First-principles data

r2SCAN+rVV10 run on AgLuCsSe3 (space group Cmcm) finished: formation energy = -1.28 eV per atom
r2SCAN+rVV10 run on USc3Tl3Se8 (space group R-3m) finished: formation energy = -1.46 eV per atom
r²SCAN run on Ag9Mg3La2 (space group C222) finished: formation energy = -0.26 eV per atom
r²SCAN run on Zn8AgCu4 (space group I4/mmm) finished: formation energy = -0.07 eV per atom
r2SCAN+rVV10 run on TmErH2I4 (space group P-6m2) finished: formation energy = -1.36 eV per atom
r²SCAN run on PuLiRbO3 (space group P21/m) finished: formation energy = -2.62 eV per atom
r²SCAN run on Cu2Ba3O4F2 (space group I4/mmm) finished: formation energy = -2.47 eV per atom
r2SCAN+U+rVV10 run on CsCuInCl6 (space group C2) finished: formation energy = -1.37 eV per atom
r²SCAN run on NbTaSc2C4 (space group P2/m) finished: formation energy = -0.79 eV per atom
r2SCAN+U+rVV10 run on NaPuVBr6 (space group P-31c) finished: formation energy = -1.63 eV per atom
r2SCAN+rVV10 run on SnCe2Tl3S6 (space group C2/m) finished: formation energy = -1.28 eV per atom
r²SCAN run on Ca2H2(CN2) (space group P-3m1) finished: formation energy = -0.85 eV per atom
r2SCAN+rVV10 run on Cu2CsIBrCl (space group P21/m) finished: formation energy = -0.98 eV per atom
r²SCAN run on Ti2GeSi (space group P21/m) finished: formation energy = -0.71 eV per atom
r²SCAN run on Ba5Bi5O13 (space group C2) finished: formation energy = -2.01 eV per atom
r²SCAN run on CaAu7In2Si2 (space group C2/m) finished: formation energy = -0.24 eV per atom
r²SCAN run on IrRu3Zr4 (space group Pmmm) finished: formation energy = -0.76 eV per atom
r²SCAN run on ZrRhBi (space group F-43m) finished: formation energy = -0.84 eV per atom
r2SCAN+U run on V2InTl3F9 (space group C2/m) finished: formation energy = -2.46 eV per atom
r2SCAN+rVV10 run on Sn2PaNa3Te6 (space group C2/m) finished: formation energy = -0.85 eV per atom
r²SCAN run on Pt5La (space group P6/mmm) finished: formation energy = -0.83 eV per atom
r2SCAN+rVV10 run on UTl2Cl4F2 (space group C2/m) finished: formation energy = -2.26 eV per atom
r2SCAN+U run on CrSc2F8 (space group C2/m) finished: formation energy = -3.81 eV per atom
r2SCAN+U run on CoZnHgF6 (space group P-31c) finished: formation energy = -2.17 eV per atom
r²SCAN run on La2Pt3ZnP4 (space group P-4m2) finished: formation energy = -1.06 eV per atom
r2SCAN+U run on Mn3CrP6O24 (space group R3) finished: formation energy = -2.10 eV per atom
r2SCAN+rVV10 run on ZrCeSe4 (space group C2/m) finished: formation energy = -1.62 eV per atom
r²SCAN run on SnRh2Y (space group P4/mmm) finished: formation energy = -0.78 eV per atom
r2SCAN+rVV10 run on NpYTl2Cl8 (space group P2/m) finished: formation energy = -2.07 eV per atom
r²SCAN run on CsPrS2O8 (space group Pnna) finished: formation energy = -2.27 eV per atom
r²SCAN run on Mo4PuNa4O16 (space group I41/a) finished: formation energy = -2.38 eV per atom
r²SCAN run on HfZrAl2 (space group P4/mmm) finished: formation energy = -0.43 eV per atom